[r²SCAN+rVV10] otherwise hydrogen-terminated Si(001)-2×1 surface, reaction SnH3* + H* → SnH2* + H2(g) (elimination from an adsorbed fragment; the group's H leaves with the other site's H) at the two atoms of one dimer (Si-SnH3 and Si-H), 2.36 nm² cell: H-H distance at the transition state (a bond that the reaction forms) = 0.79 Å, Sn-H distance at the transition state (a bond that the reaction breaks) = 2.60 Å, Si-H distance at the transition state (a bond that the reaction breaks) = 2.36 Å, lower bound on the transition state's imaginary frequency = 268 cm-1
[r²SCAN+rVV10] otherwise bare InN(101̄0), reaction H2O(g) + H* → OH* + H2(g) (exchange with a surface group; the molecule's H atom bonds to the surface group's H atom, and the rest of the molecule stays on the surface) at a surface In atom, 1.61 nm² cell: H-H distance at the transition state (a bond that the reaction forms) = 0.79 Å, O-H distance at the transition state (a bond that the reaction breaks) = 1.82 Å, In-H distance at the transition state (a bond that the reaction breaks) = 2.20 Å, lower bound on the transition state's imaginary frequency = 155 cm-1